First-principles data

DFT-PBEsol gives the band of the O-H stretch of hydrogen-bonded OH bonded to Ga and In (one mode per cell) at the reacting site before the step O-MoO2Cl* + H2O → O-MoO2(OH)* + HCl (earlier: MoO2Cl2 binds at O-H and loses Cl as HCl) on amorphous InGaZnO4 with 6.9 OH per nm² (1.2 nm² cell) (remark: not checked against measurements; one small patch, and a learned potential made the glass) an infrared intensity (per cell, field normal to the surface) of 110 km/mol.

PBEsol ΔSCF on r²SCAN geometries gives a silicon dopant on an aluminum site next to an yttrium dopant on an aluminum site (SiAl–YAl) in AlN (charge -1, atom: Si with 4 N at 1.80 to 2.26 Å and 1 Al at 2.57 Å, part of the defect) (remark: such values missed their lab check; the frozen core may make Si's shifts 10 to 20% too large) a core-level Si 2p binding-energy shift (relative to Si on Al's site at charge +1) of -2.52 eV.

DFT (r2SCAN) predicts that a Ga atom (bonded to 4 O; 3.65 Å from the defect) at an O vacancy holding two H (charge +2; as one H on metal and a hydroxyl; the missing O was bonded to 1 In, 1 Ga and 1 Zn; nearest metals Ga at 2.1 Å, Zn at 2.2 Å, In at 2.7 Å, Ga at 2.8 Å and Zn at 3.1 Å) in amorphous phase of In-Ga-Zn-O with 1:4:1 cation stoichiometry (remark: not checked against measurements; a learned potential made the glass; without the cell's charged background, about 0.2 eV higher per unit of positive charge; with the core hole its sign may differ) has an initial-state Ga 1s binding-energy shift (relative to its element's mean in the defect-free film) of -0.08 eV and an initial-state Ga 1s binding-energy shift (relative to the same atom without the defect) of 0.06 eV.

ωB97X-D3(BJ) gives gaseous Ge(NH2)(dmamp) (name: amido(1-dimethylamino-2-methyl-2-propoxo)germanium) a zero-point energy of 6.198 eV.